Computed values

At the r2SCAN meta-GGA level, Au5Mo3 in Cmmm, #65 (pressure: 6 GPa) shows a theoretical VBM–CBM gap of 0.00 eV. According to evGW@r²SCAN, HgGaCl4 in P-1 (+2.4% uniaxial strain along [100]) has a theoretical VBM–CBM gap of 5.90 eV. According to DFT (PBEsol), ordered CaTe0.75S0.25 in Pm-3m, #221 has a theoretical VBM–CBM gap of 1.46 eV. At the HSE06 hybrid DFT level, GaZnAsS in R3m, #160 shows a theoretical VBM–CBM gap of 1.83 eV. At the r2SCAN meta-GGA level, Hf2SrBaO6 in I-42m, #121 shows a theoretical VBM–CBM gap of 4.45 eV. According to DFT (PBEsol), Al4Ga4Sb5As3 in P3m1, #156 (-2.25% equibiaxial strain in (11-20)) has a theoretical VBM–CBM gap of 0.00 eV. According to HSE06 hybrid DFT, AgAlO2 in P63/mmc (+4.5% shear strain between [0001] and [11-20]) has a theoretical VBM–CBM gap of 2.90 eV. Measurements on unstrained AgAlO2 (orthorhombic β, Pna21) find a band gap of 2.95 eV. At the vdW-DF-cx level, MgPbZnSe3 in P63mc (at 6 GPa) shows a theoretical VBM–CBM gap of 0.87 eV. According to HSE06 hybrid DFT, RhAgSe2 in R-3m, #166 has a theoretical VBM–CBM gap of 0.43 eV. At the PBEsol+D3(BJ) level, In2Al3AsSb4 in R3m shows a theoretical VBM–CBM gap of 0.00 eV. At the HSEsol level, SnMgPb2S4 in Pmm2, #25 shows a theoretical VBM–CBM gap of 0.00 eV. At the HSE06 hybrid DFT level, LuYSb in P4/nmm, #129 (same cell size and shape as YScSb) shows a theoretical VBM–CBM gap of 0.00 eV. According to r2SCAN meta-GGA, NiPt3Te4 in Fmmm (+3% biaxial strain in the (001) plane) has a theoretical VBM–CBM gap of 0.00 eV. According to DFT (PBEsol), AlBSb2 in R3m, #160 (+2.25% equibiaxial strain in (10-10)) has a theoretical VBM–CBM gap of 0.00 eV. According to DFT (PBEsol), AlCu2Ti in P63/mmc, #194 (-0.75% equibiaxial strain in (0001)) has a theoretical VBM–CBM gap of 0.00 eV. According to r²SCAN+D3(BJ), C2H6N10O2 in P-1 (at 6 GPa) has a theoretical VBM–CBM gap of 3.22 eV. At the r2SCAN meta-GGA level, CO2-III in Cmce (at 6 GPa) shows a theoretical VBM–CBM gap of 7.12 eV. At the HSE06 hybrid DFT level, V3C in Pnma shows a theoretical VBM–CBM gap of 0.00 eV. According to DFT (PBEsol), Al6N3P2As in Pmm2, #25 (pressure: 8 GPa) has a theoretical VBM–CBM gap of 0.00 eV. At the TM level, Al3Ir2Ru4Ti3 in P-3m1, #164 (same cell size and shape as Ti3Ru4Ni2Al3) shows a theoretical VBM–CBM gap of 0.00 eV. At the M08-HX level, C6H4Se4 in P21/c, #14 shows a theoretical VBM–CBM gap of 4.35 eV. At the HISS+SOC level, SnAu2SbBi2 in Cm, #8 (pressure: 1 GPa) shows a theoretical VBM–CBM gap of 0.00 eV. According to HSE06+D3(BJ), BaP2O4H4 in Ccce has a theoretical VBM–CBM gap of 6.54 eV. According to HSE06 hybrid DFT, Ag4Au5Pd in Cmmm, #65 has a theoretical VBM–CBM gap of 0.00 eV.